DFT results

Calculations on MnFe2Co3 in P-3m1 with r2SCAN meta-GGA yield a bulk modulus of 206 GPa.
With r²SCAN+rVV10, we obtain for ordered ThCd0.5Zn0.5AsN in P4/nmm a net moment of 0.00 μB/atom.
With r2SCAN meta-GGA, we obtain for Zr15SbO7N17 in P1 a volume of 13.1 Å³/atom.
Calculations on KBa3Sn2TaO10 in P4/mmm with r2SCAN meta-GGA yield a shear modulus of 69 GPa and a Young's modulus of 175 GPa.